Computed values

crystal  space group  functional  result
Rh6Mg2C  Fm-3m  DFT-r2SCAN  interband contribution to ε_2 at 0.5 eV 119; interband contribution to ε_2 at 0.75 eV 96; interband contribution to ε_2 at 1 eV 63; interband contribution to ε_2 at 1.25 eV 33; interband contribution to ε_2 at 1.5 eV 24; interband contribution to ε_2 at 2 eV 12
Sr2IrPd3Sn4  P-4m2  DFT-r2SCAN  interband contribution to ε_2 at 3 eV 5.0; interband contribution to ε_2 at 5 eV 6.7
In6Au4Sr  I-42m  DFT-r2SCAN  interband contribution to ε_2 at 0.5 eV 103; interband contribution to ε_2 at 0.75 eV 65; interband contribution to ε_2 at 1 eV 56; interband contribution to ε_2 at 1.25 eV 38; interband contribution to ε_2 at 1.5 eV 31; interband contribution to ε_2 at 2 eV 20
Sc2Y2Ge2C  I4/mmm  DFT-r2SCAN  interband contribution to ε_2 at 0.5 eV 21; interband contribution to ε_2 at 0.75 eV 19; interband contribution to ε_2 at 1 eV 21; interband contribution to ε_2 at 1.25 eV 18; interband contribution to ε_2 at 1.5 eV 16; interband contribution to ε_2 at 2 eV 19
GaInPdBa  R3m  DFT-r2SCAN  interband contribution to ε_2 at 3 eV 8.3; interband contribution to ε_2 at 5 eV 4.8
InPd3Zr2  P-3m1  DFT-r2SCAN  interband contribution to ε_2 at 3 eV 11; interband contribution to ε_2 at 5 eV 13
ScRhGaAl4  P4/mmm  DFT-r2SCAN  interband contribution to ε_2 at 3 eV 16; interband contribution to ε_2 at 5 eV 11
Rh2MgLaSi2  P-3m1  DFT-r2SCAN  interband contribution to ε_2 at 0.5 eV 24; interband contribution to ε_2 at 0.75 eV 31; interband contribution to ε_2 at 1 eV 19; interband contribution to ε_2 at 1.25 eV 9.6; interband contribution to ε_2 at 1.5 eV 11; interband contribution to ε_2 at 2 eV 15
Bi5RhMg2  Cmcm  r²SCAN+rVV10  interband contribution to ε_2 at 0.5 eV 53; interband contribution to ε_2 at 0.75 eV 60; interband contribution to ε_2 at 1 eV 52; interband contribution to ε_2 at 1.25 eV 37; interband contribution to ε_2 at 1.5 eV 33; interband contribution to ε_2 at 2 eV 26
GaV4C2Sb  P-6m2  DFT-r2SCAN  interband contribution to ε_2 at 3 eV 13; interband contribution to ε_2 at 5 eV 13
AgCaSrTe3  Cmcm  r²SCAN+rVV10  interband contribution to ε_2 at 3 eV 0.74; interband contribution to ε_2 at 5 eV 8.4
IrRh2Y5  Pbam  DFT-r2SCAN  interband contribution to ε_2 at 0.5 eV 59; interband contribution to ε_2 at 0.75 eV 46; interband contribution to ε_2 at 1 eV 36; interband contribution to ε_2 at 1.25 eV 32; interband contribution to ε_2 at 1.5 eV 23; interband contribution to ε_2 at 2 eV 15
Ga2AgCa2  C2/m  DFT-r2SCAN  interband contribution to ε_2 at 0.5 eV 65; interband contribution to ε_2 at 0.75 eV 40; interband contribution to ε_2 at 1 eV 31; interband contribution to ε_2 at 1.25 eV 20; interband contribution to ε_2 at 1.5 eV 21; interband contribution to ε_2 at 2 eV 15
Ag3Mg2Sc  P4/mmm  DFT-r2SCAN  interband contribution to ε_2 at 0.5 eV 97; interband contribution to ε_2 at 0.75 eV 41; interband contribution to ε_2 at 1 eV 20; interband contribution to ε_2 at 1.25 eV 13; interband contribution to ε_2 at 1.5 eV 11; interband contribution to ε_2 at 2 eV 11
PbCuTb  P6_3mc  DFT-r2SCAN  interband contribution to ε_2 at 3 eV 13; interband contribution to ε_2 at 5 eV 9.6
Pd9Sc2Y  P4/mmm  DFT-r2SCAN  interband contribution to ε_2 at 0.5 eV 6.1; interband contribution to ε_2 at 0.75 eV 8.5; interband contribution to ε_2 at 1 eV 12; interband contribution to ε_2 at 1.25 eV 4.6; interband contribution to ε_2 at 1.5 eV 8.3; interband contribution to ε_2 at 2 eV 21
Y6Ge3TeS2  C2/m  r²SCAN+rVV10  interband contribution to ε_2 at 0.5 eV 15; interband contribution to ε_2 at 0.75 eV 14; interband contribution to ε_2 at 1 eV 14; interband contribution to ε_2 at 1.25 eV 14; interband contribution to ε_2 at 1.5 eV 12; interband contribution to ε_2 at 2 eV 9.9
CoYP  P6_3/mmc  DFT-r2SCAN  interband contribution to ε_2 at 0.5 eV 44; interband contribution to ε_2 at 0.75 eV 47; interband contribution to ε_2 at 1 eV 24; interband contribution to ε_2 at 1.25 eV 20; interband contribution to ε_2 at 1.5 eV 20; interband contribution to ε_2 at 2 eV 10
Fe7Mn  Im-3m  DFT-r2SCAN  interband contribution to ε_2 at 3 eV 15; interband contribution to ε_2 at 5 eV 6.2
La2Pt3Ga6  P-62m  DFT-r2SCAN  interband contribution to ε_2 at 3 eV 11; interband contribution to ε_2 at 5 eV 8.8
Pd2HoGe  Pnma  DFT-r2SCAN  interband contribution to ε_2 at 0.5 eV 45; interband contribution to ε_2 at 0.75 eV 37; interband contribution to ε_2 at 1 eV 28; interband contribution to ε_2 at 1.25 eV 26; interband contribution to ε_2 at 1.5 eV 26; interband contribution to ε_2 at 2 eV 24
Zr2O  Pnnm  DFT-r2SCAN  interband contribution to ε_2 at 3 eV 13; interband contribution to ε_2 at 5 eV 8.9
Sc2HfPd3  Cmmm  DFT-r2SCAN  interband contribution to ε_2 at 0.5 eV 33; interband contribution to ε_2 at 0.75 eV 35; interband contribution to ε_2 at 1 eV 20; interband contribution to ε_2 at 1.25 eV 15; interband contribution to ε_2 at 1.5 eV 9.6; interband contribution to ε_2 at 2 eV 6.3
NiNdC2  Amm2  DFT-r2SCAN  interband contribution to ε_2 at 0.5 eV 2.2; interband contribution to ε_2 at 0.75 eV 3.1; interband contribution to ε_2 at 1 eV 5.1; interband contribution to ε_2 at 1.25 eV 7.9; interband contribution to ε_2 at 1.5 eV 15; interband contribution to ε_2 at 2 eV 12